reaction Ti(Cp)* → Ti(cyclo[CCHCHCHCH])* + H* on Si/Ti-terminated C54-TiSi2(131) (axes a < b < c) by optB88-vdW//rev-vdW-DF2 (remark: this method puts whole depositions too far uphill) -> reaction energy (each species adsorbed separately) 0.41 eV
amorphous InGaZnO4 with 6.9 OH per nm², HfCl4 adsorbed on a full inhibitor layer of butanethiol (bound by BuSH + OH* → C4H9S* + H2O; 5.2 per nm²), less one molecule per cell,, 1.16 nm² cell by r²SCAN+rVV10 (remark: one patch of a glass that a learned potential made; the slab has a lower form) -> shortest distance from the molecule's Cl to the surface's H 2.19 Å, shortest distance from the molecule's Hf to the surface's O 2.05 Å, height of the precursor's Hf above the undisturbed layer's top heavy atom -2.6 Å, net Bader charge of the adsorbed molecule -0.12 e
SiCl3OCH3* → SiCl2OCH3* + Cl* on the Si-terminated TaSi2(10-12) surface by harmonic transition-state theory on optB88-vdW//rev-vdW-DF2 (remark: the same calculation in rev-vdW-DF2 missed its lab check on barriers) -> log10 of the forward rate constant in s⁻¹ (200 °C) 6.0, log10 of the forward rate constant in s⁻¹ (300 °C) 7.1, log10 of the forward rate constant in s⁻¹ (400 °C) 7.9, log10 of the backward rate constant in s⁻¹ (300 °C, per site at unit coverages) -2.6, log10 of the reaction probability per collision from the gas (300 °C) -4.7
GaN:Mg (P63mc, [Mg] = 2.7×10²¹ cm⁻³, 6.25% of Ga sites), periodic neutral impurities, r2SCAN lattice of the undoped host, spin-orbit coupling neglected by LAK on r²SCAN geometries (remark: the same calculation in HSE06 missed its lab check; the Fermi level is uncertain) -> rise of the absorption edge 0.354 eV
wurtzite aluminum nitride [P63mc, No. 186], Al vacancy (V_Al), charge -2, spin 1/2, about Cs symmetry, nucleus: Al with 4 N at 1.86 to 1.90 Å, 1.88 Å from the atom with the most spin by r²SCAN on HSE06 geometries (remark: the isotropic part lacks core polarization) -> isotropic ²⁷Al hyperfine coupling a -25.4 MHz, axial ²⁷Al hyperfine coupling b (A∥ = a + 2b) 0.97 MHz
gas-phase dissociation RuCpEt⁺ → RuCp⁺ + C2H5 by ωB97M-V//ωB97X-D3(BJ) (remark: not checked against measurements) -> dissociation energy at 0 K 2.27 eV
the Al adatom on Al/Li-terminated L12 Al3Li(111), top atoms shifted to the lowest form found in the cut's own cell by r²SCAN + transition-state theory with r²SCAN vibrations (remark: this method missed its lab check on pure metals' adatoms; its lowest form is Al on Li's site plus Li adatom; this form of the face wouldn't be stable in equilibrium) -> log10 of the defect's own diffusion coefficient in cm²/s at 300 °C (along [10-1]) -12.1, log10 of the surface mass-transport diffusivity δD in cm³/s at 100 °C (along [10-1], stoichiometric crystal) -30.0, log10 of the surface mass-transport diffusivity δD in cm³/s at 300 °C (along [10-1], stoichiometric crystal) -22.9, log10 of the surface mass-transport diffusivity δD in cm³/s at 400 °C (along [10-1], stoichiometric crystal) -20.9
hydroxylated α-Al2O3(0001), with 15.3 bridging OH per nm², Al atom (in C2H6Al; bonded to 2 C, and to 2 O of the surface) of the adsorbed product of the step O-H* + AlMe3 → O-AlMe2* + CH4, coverage 0.73 per nm² by r²SCAN on r²SCAN+rVV10 geometries (remark: the product may have lower forms) -> Bader charge of Al (ground state) 2.38 e, Bader charge of Al (with the core hole, counting its charge) 2.57 e, adsorbate's gain of Bader electrons with the core hole (which overstates the charge transfer) 0.27
amorphous Ga-Zn oxide (Ga:Zn = 1:2), O vacancy holding one H (charge 0; as H on metal; the missing O was bonded to 4 Zn; nearest metals Zn at 1.7 Å, Zn at 2.0 Å, Zn at 2.3 Å, Zn at 2.7 Å and Zn at 3.2 Å) by LAK on r²SCAN geometries (remark: not checked against measurements; a learned potential made the glass; it may ionize in a larger cell; this form is never the stable one in HSE06) -> standard deviation of the whole ESR pattern from In, Ga and H hyperfine splittings 116.2 mT, standard deviation of the whole ESR pattern from In, Ga and H hyperfine splittings (without the nucleus that adds most) 1.2 mT, participation ratio of the spin (as a share of a cell of about 160 atoms) 0.034
4H-silicon carbide [P63mc, No. 186], P–H defect pair (P_Si–H_i), at the h site of Si, total magnetic moment 0 μ_B for q = +2 and 1 μ_B for q = +1, metastable configuration for q = +2 by r2SCAN meta-GGA (remark: one charge is never the lowest (negative U); the pair isn't bound at some charges) -> mass-weighted displacement ΔQ between the charge states (+2/+1) 4.06 amu^½ Å, largest displacement of an atom between the charge states (+2/+1) 1.35 Å
InMe3 adsorbed on Ge(100)-(2×1), with one OH and one H on each dimer, and every OH on the same side of the row, molecularly adsorbed at 0.78 per nm² by r²SCAN+rVV10 (remark: not checked against measurements; at best metastable, as a reacted form is lower in r2SCAN+rVV10) -> adsorption energy (negative if bound) -1.08 eV
monoclinic HfO2 [P21/c], vacancy of O, on the O site with 4 Hf neighbours at a mean 2.20 Å, net spin 1 μB at charge +1 and 0 μB at charge 0, in a metastable form at charge +1 by HISS (remark: the host also self-traps holes; such barriers missed their lab check, and real ones can be far lower) -> Marcus capture barrier (hole capture at charge 0) 2.48 eV
a single Zn adatom on one layer of pseudomorphic Zn on Cu(100) by GGA-PBEsol (remark: the same calculation in r2SCAN+rVV10 missed its lab check on metal adatoms; the added element's arrangement is assumed) -> adsorption energy from the free atom (negative if bound) -0.977 eV
polar Pca2₁ phase of Hf0.5Zr0.5O2 with 6.25 cat.% Mg and compensating vacancies on 3.12% of O sites, at zero stress, single quasirandom Hf15Zr15Mg2O62 supercell without domain walls, tensor axes: 1 long axis, 3 along P (P = 0 in fluorite) by r2SCAN meta-GGA (remark: not checked against measurements) -> piezoelectric constant d33 -0.6 pm/V, piezoelectric constant d31 -1.8 pm/V, piezoelectric constant d32 -2.2 pm/V, piezoelectric constant d15 -0.7 pm/V, piezoelectric constant d24 9.1 pm/V, piezoelectric constant d33,f of a clamped film (along c) -1.78 pm/V
F⁺ fragment ion production via e⁻ + LuF3 → LuF2 + F⁺ + 2e⁻ in the gas phase by ωB97M-V//ωB97X-D3(BJ) (remark: not checked against measurements) -> thermochemical threshold energy at 0 K 23.92 eV
gaseous InCl(OH), name: chloro(hydroxo)indium by binary-encounter-Bethe (BEB) theory on Hartree-Fock orbitals with an ωB97M-V threshold (remark: not checked against measurements) -> electron-impact ionization rate coefficient (Maxwellian electrons, kT = 2 eV) 2.3e-16 m³/s, electron-impact ionization rate coefficient (Maxwellian electrons, kT = 3 eV) 1.8e-15 m³/s, electron-impact ionization rate coefficient (Maxwellian electrons, kT = 5 eV) 1.2e-14 m³/s, electron-impact ionization rate coefficient (Maxwellian electrons, kT = 10 eV) 6e-14 m³/s